Simulation summary

amorphous SiO$_2$ bearing 4.1 OH groups per square nanometer, surface O atom (bonded to Si, and to Si of the adsorbate; 0.5 Å below the adsorbate-free surface's top heavy atom; one of 3 alike) beside the adsorbed product of the step O-H* + (O)2SiCl2* → (O)3SiCl* + HCl (earlier: SiCl4 binds at O-H and loses Cl as HCl, then the grafted group loses Cl as HCl to another O-H), adsorption density 0.69 nm⁻²; r2SCAN ΔSCF on r2SCAN+rVV10 geometries (remark: its lab check passed, but had no case like this; one small patch, and a learned potential made the glass; the surface is metastable, as it has a lower form; the product may have lower forms); oxygen 1s ionisation energy referred to the adsorbate-free surface's vacuum level after calibration against a single measured line 538.28 eV; binding energy offset of the oxygen 1s photoemission peak from the substrate's own peak 0.07 eV; initial-state contribution to the O 1s core-level shift relative to the substrate peak 0.02 eV; ΔBE_final(O 1s) vs. substrate peak 0.05 eV